DFT results

Within DFT (PBEsol), NbSi2TaY2 [No. 115] is found to have a min. optical phonon freq. at Γ (imag. as negative) of 126.5 cm^-1.
Within EAM (force field), AgCo6 [No. 12] is found to have a min. optical phonon freq. at Γ (imag. as negative) of 90.21 cm^-1.
Within DFT (PBEsol), HfTiSi [P4/nmm] is found to have a min. optical phonon freq. at Γ (imag. as negative) of 88.35 cm^-1.
HfSi2TiW2 [No. 38] was studied in MACE-MPA-0 (machine-learned potential), where its min. optical phonon freq. at Γ (imag. as negative) equals 72.62 cm^-1.
Nb3Ni4Ru5 [No. 47] was studied in DFT (PBEsol), where its min. optical phonon freq. at Γ (imag. as negative) equals 104.8 cm^-1.
Ga2Pt5Sc [No. 139] was studied in PET-OMAD-S (machine-learned potential), where its min. optical phonon freq. at Γ (imag. as negative) equals 68.87 cm^-1.
C14H8S6 [P21/c] (at 4 GPa) was studied in rVV10, where its min. optical phonon freq. at Γ (imag. as negative) equals 21.74 cm^-1.
Within GFN1-xTB (tight binding), N3Ti4 [No. 139] is found to have a min. optical phonon freq. at Γ (imag. as negative) of 194.7 cm^-1.
Within SevenNet-l3i5 (machine-learned potential), CrAu3 [I4/mmm] is found to have a min. optical phonon freq. at Γ (imag. as negative) of 10.61 cm^-1.
As2O8SrTi [No. 15] was studied in SevenNet-0+D3(BJ) (machine-learned potential), where its min. optical phonon freq. at Γ (imag. as negative) equals 64.76 cm^-1.
NSc2Sn [No. 194] was studied in PET-MAD-S 1.6 (machine-learned potential), where its min. optical phonon freq. at Γ (imag. as negative) equals 54.97 cm^-1.
KN6Rb [No. 97] was studied in DFT (PBEsol), where its min. optical phonon freq. at Γ (imag. as negative) equals 80.00 cm^-1, its one-third of the trace of the high-frequency dielectric tensor equals 2.602, its zero-frequency electronic refractive index (directional average) equals 1.613 and its birefringence (n_e − n_o) equals -0.226.
Cu3S3TeV [No. 160] was studied in SevenNet-l3i5 (machine-learned potential), where its min. optical phonon freq. at Γ (imag. as negative) equals 64.43 cm^-1.
Within DFT (PBEsol), Ir3Pt4W [No. 139] is found to have a min. optical phonon freq. at Γ (imag. as negative) of 88.09 cm^-1.
AgCoRu2 [No. 123] was studied in PET-OMat-S (machine-learned potential), where its min. optical phonon freq. at Γ (imag. as negative) equals 95.64 cm^-1.
BaCaSnO4 [Cmc21] was studied in SevenNet-0 (machine-learned potential), where its min. optical phonon freq. at Γ (imag. as negative) equals -141.8 cm^-1.
Within PET-OMAD-S (machine-learned potential), GeSi [No. 164] is found to have a min. optical phonon freq. at Γ (imag. as negative) of 60.05 cm^-1.
Within MACE-MPA-0 (machine-learned potential), PdIrSi2 [P4mm] is found to have a min. optical phonon freq. at Γ (imag. as negative) of 94.78 cm^-1.
Ga4PdSc5 [No. 123] was studied in r2SCAN meta-GGA, where its min. optical phonon freq. at Γ (imag. as negative) equals 66.12 cm^-1.
Within DFT (PBEsol), Ti5Pt4Al [P4/mmm] is found to have a min. optical phonon freq. at Γ (imag. as negative) of 51.51 cm^-1.
Within MACE-MPA-0 (machine-learned potential), BaO5PbZr [No. 15] is found to have a min. optical phonon freq. at Γ (imag. as negative) of 41.97 cm^-1.
Within DFT (PBEsol), VMoPt8 [P4/m] is found to have a min. optical phonon freq. at Γ (imag. as negative) of 83.34 cm^-1.
LiCuSO4 [I-4] was studied in MACE-MPA-0 (machine-learned potential), where its min. optical phonon freq. at Γ (imag. as negative) equals 84.80 cm^-1.
GeNi4Si3Ti4 [No. 6] was studied in PET-OMat-S (machine-learned potential), where its min. optical phonon freq. at Γ (imag. as negative) equals 123.1 cm^-1.
Within PET-OMat-S (machine-learned potential), Al2Au2S3Te [No. 5] is found to have a min. optical phonon freq. at Γ (imag. as negative) of -34.26 cm^-1.
Co2Fe4Pt [No. 107] was studied in EAM (force field) (remark: doubtful: it relaxed to a cell whose proportions differ from the given one's by over 8%), where its min. optical phonon freq. at Γ (imag. as negative) equals 99.09 cm^-1.
KNb2O6Sc [No. 121] was studied in SevenNet-l3i5 (machine-learned potential), where its min. optical phonon freq. at Γ (imag. as negative) equals -169.3 cm^-1.
Within DFT-LDA, Ag2I6Ir [No. 148] is found to have a min. optical phonon freq. at Γ (imag. as negative) of 40.25 cm^-1.
Within PET-OMat-S (machine-learned potential), TaRh [P4/nmm] is found to have a min. optical phonon freq. at Γ (imag. as negative) of 109.7 cm^-1.
Cu2ZnSiSSe3 [P1] was studied in PET-MAD-S 1.6 (machine-learned potential), where its min. optical phonon freq. at Γ (imag. as negative) equals 56.72 cm^-1.
PdPt4 [No. 12] was studied in SevenNet-l3i5 (machine-learned potential), where its min. optical phonon freq. at Γ (imag. as negative) equals 82.75 cm^-1.
Within EAM (force field), Mo5Ti3 [No. 55] is found to have a min. optical phonon freq. at Γ (imag. as negative) of 56.80 cm^-1.